| Crystal | Case | Theory | Remark | Result |
|---|---|---|---|---|
| a-InGaZnO4 model prepared by cooling at 3 K/ps | 24 Ga atoms, defect-free, quenched sample 4 | LAK on r²SCAN geometries | such values missed their lab check; a learned potential made the glass | mean absolute C_Q(⁷¹Ga) (all sites) 16.2 MHz; magnitude of the ⁷¹Ga quadrupole coupling constant C_Q averaged over the 17 atoms with 4 O nearest neighbors 17.0 MHz; magnitude of the ⁷¹Ga quadrupole coupling constant C_Q averaged over the 7 atoms with 5 O nearest neighbors 14.5 MHz |
| amorphous Ga2O3 | 72 Ga atoms, defect-free, quenched sample 1 | r²SCAN | such values missed their lab check; a learned potential made the glass | mean absolute C_Q(⁷¹Ga) (all sites) 16.1 MHz; magnitude of the ⁷¹Ga quadrupole coupling constant C_Q averaged over the 33 atoms with 4 O nearest neighbors 16.8 MHz; magnitude of the ⁷¹Ga quadrupole coupling constant C_Q averaged over the 34 atoms with 5 O nearest neighbors 15.7 MHz; magnitude of the ⁷¹Ga quadrupole coupling constant C_Q averaged over the 5 atoms with 6 O nearest neighbors 14.3 MHz |
| amorphous In-Ga-Zn oxide (In:Ga:Zn = 1:2:1) | 36 Ga atoms, defect-free, quenched sample 1 | LAK on r²SCAN geometries | such values missed their lab check; a learned potential made the glass | mean absolute C_Q(⁷¹Ga) (all sites) 17.1 MHz; magnitude of the ⁷¹Ga quadrupole coupling constant C_Q averaged over the 18 atoms with 4 O nearest neighbors 18.9 MHz; magnitude of the ⁷¹Ga quadrupole coupling constant C_Q averaged over the 17 atoms with 5 O nearest neighbors 15.1 MHz |
| amorphous GaZnO_x (Ga/Zn = 1/5) | 12 Ga atoms, defect-free, quenched sample 2 | LAK on r²SCAN geometries | such values missed their lab check; a learned potential made the glass | mean absolute C_Q(⁷¹Ga) (all sites) 17.9 MHz |